First-principles data

| Formula | Symmetry | System | Functional | Remark | Result |
|---|---|---|---|---|---|
| Ti2Ta5Nb | I4/mmm | - | GGA-PBEsol | - | near-Fermi-level density of states (DOS, window half-width ≈ 0.2 eV) 1.606 states/eV per atom; modulus of rigidity (Hill average) 55.51 GPa; Young's modulus (Voigt–Reuss–Hill average) 151.0 GPa; C11 243.6 GPa; C12 143.2 GPa; C13 150.6 GPa |
| Sc4GaC2Sb | P-6m2 | on the lattice of Sc4SnC2Sb | r2SCAN-L | - | near-Fermi-level density of states (DOS, window half-width ≈ 0.2 eV) 0.297 states/eV per atom |
| Co3CuAl2 | P4mm | biaxially strained by -3% in the (001) plane | HSE | doubtful: the cell isn't fully relaxed | near-Fermi-level density of states (DOS, window half-width ≈ 0.2 eV) 0.296 states/eV per atom; spin polarization near EF -17.01 %; largest single-site spin moment (m_max) 1.867 μ_B; strain energy 21.02 meV per atom; half-trace of the in-plane stress tensor (compression negative) -6.657 GPa |
| MgTiCuZn | F-43m | at p = 15 GPa | GGA-PBEsol | - | near-Fermi-level density of states (DOS, window half-width ≈ 0.2 eV) 0.481 states/eV per atom; mean magnitude of the group velocity on the Fermi surface 4.422 10⁵ m/s |
| In2Al2N3P | Pmm2 | - | HSE | - | near-Fermi-level density of states (DOS, window half-width ≈ 0.2 eV) 0.039 states/eV per atom |
| PdAuZn | Cm | biaxially strained by -2.25% in the (001) plane | HSE | - | near-Fermi-level density of states (DOS, window half-width ≈ 0.2 eV) 0.207 states/eV per atom; strain energy 11.26 meV per atom; half-trace of the in-plane stress tensor (compression negative) -4.838 GPa |
| Pt6Zn2N | Fm-3m | - | HISS | - | near-Fermi-level density of states (DOS, window half-width ≈ 0.2 eV) 0.446 states/eV per atom |
| TiAl2Si | I4/mmm | - | HISS+SOC | - | near-Fermi-level density of states (DOS, window half-width ≈ 0.2 eV) 0.314 states/eV per atom; mean magnitude of the group velocity on the Fermi surface 4.770 10⁵ m/s |
| IrGa2 | Fm-3m | - | revTPSS | - | near-Fermi-level density of states (DOS, window half-width ≈ 0.2 eV) 0.431 states/eV per atom; mean magnitude of the group velocity on the Fermi surface 8.700 10⁵ m/s |
| TiAuAl | P63/mmc | - | r²SCAN | doubtful: the average over energy may be far from the value at the Fermi level itself, and can even change the other way | near-Fermi-level density of states (DOS, window half-width ≈ 0.2 eV) 0.865 states/eV per atom |
| CaYGe2 | Amm2 | cell parameters taken from CaYSi2 | DFT-LDA | - | near-Fermi-level density of states (DOS, window half-width ≈ 0.2 eV) 0.548 states/eV per atom; mean magnitude of the group velocity on the Fermi surface 3.655 10⁵ m/s |
| Sr2Ag | Pnnm | - | DFT-LDA | - | near-Fermi-level density of states (DOS, window half-width ≈ 0.2 eV) 0.666 states/eV per atom |
| K2SnTaO6 | Fm-3m | - | HSE | - | near-Fermi-level density of states (DOS, window half-width ≈ 0.2 eV) 0.428 states/eV per atom; modulus of rigidity (Hill average) 97.33 GPa; Young's modulus (Voigt–Reuss–Hill average) 245.5 GPa; C11 345.0 GPa; C12 84.27 GPa; C44 79.93 GPa |
| SrAg5 | F-43m | cell parameters taken from CaAg5 | HSE | - | near-Fermi-level density of states (DOS, window half-width ≈ 0.2 eV) 0.407 states/eV per atom |
| δ-Sb2Te | - | uniaxial strain ε = +1.6% along [1-100] | r2SCAN+D3(BJ) | - | near-Fermi-level density of states (DOS, window half-width ≈ 0.2 eV) 0.069 states/eV per atom; strain energy 1.300 meV per atom; σ (uniaxial, tension positive) 0.846 GPa |
| Ti2Mo2N3 | C2/m | - | rSCAN | - | near-Fermi-level density of states (DOS, window half-width ≈ 0.2 eV) 0.484 states/eV per atom |
| Ta2Os | P-3m1 | - | DFT-LDA | - | near-Fermi-level density of states (DOS, window half-width ≈ 0.2 eV) 0.389 states/eV per atom |
| Co2Pt2NiAl | P4mm | - | HSE | - | near-Fermi-level density of states (DOS, window half-width ≈ 0.2 eV) 0.320 states/eV per atom; spin polarization near EF -4.18 %; largest single-site spin moment (m_max) 2.376 μ_B |
| Si7C | Pm | - | LDA (VWN) | - | near-Fermi-level density of states (DOS, window half-width ≈ 0.2 eV) 0.083 states/eV per atom |
| CrC | Cmcm | - | HSE | - | near-Fermi-level density of states (DOS, window half-width ≈ 0.2 eV) 0.354 states/eV per atom; mean magnitude of the group velocity on the Fermi surface 4.951 10⁵ m/s |
| Nb2W3Mo4 | P-3m1 | biaxially strained by +1% in the (0001) plane | r2SCAN+SOC | - | near-Fermi-level density of states (DOS, window half-width ≈ 0.2 eV) 0.438 states/eV per atom |
| Ta2W2CN3 | Pmm2 | - | vdW-DF-cx | - | near-Fermi-level density of states (DOS, window half-width ≈ 0.2 eV) 0.314 states/eV per atom |
| Zr2CoNi | P21/m | +0.5% biaxial strain in the (001) plane | GGA-PBEsol | - | near-Fermi-level density of states (DOS, window half-width ≈ 0.2 eV) 0.838 states/eV per atom; strain energy 0.374 meV per atom; half-trace of the in-plane stress tensor (compression negative) 0.785 GPa |
| CoSe | P63/mmc | - | DFT-LDA | - | near-Fermi-level density of states (DOS, window half-width ≈ 0.2 eV) 0.860 states/eV per atom; mean magnitude of the group velocity on the Fermi surface 3.610 10⁵ m/s |